Compound & Symmetry & System & Functional & Result \\
\hline
BiRuO4 & Pc & at 600 K & r²SCAN & median free path (heat carriers) 2.5 nm; median speed (heat carriers) 2.1 km/s; median lifetime (heat carriers) 1.6 ps \\
BABF & P6_3/m & conduction electrons & r2SCAN + spin-orbit coupling & highest power factor over relaxation time (300 K) 9.3 ×10¹⁰ W/(m K² s); highest power factor over relaxation time (600 K) 27 ×10¹⁰ W/(m K² s); highest power factor over relaxation time (900 K) 41 ×10¹⁰ W/(m K² s) \\
MgInCrO4 & P4122 & at 600 K & r2SCAN+U & cubic forces at classical thermal displacements percent of harmonic 22; four phonon percent of heat carrying phonons scattering 5; tunnelling percent of conductivity 6 \\
Cd(H2PO3)2·H2O & P-1 & conduction electrons & r2SCAN + spin-orbit coupling & Seebeck coefficient at 600 K (doping 1e+18 per cm³) -676 μV/K; Seebeck coefficient at 600 K (doping 1e+19 per cm³) -478 μV/K; Seebeck coefficient at 600 K (doping 1e+20 per cm³) -280 μV/K; Seebeck coefficient at 600 K (doping 1e+21 per cm³) -89 μV/K \\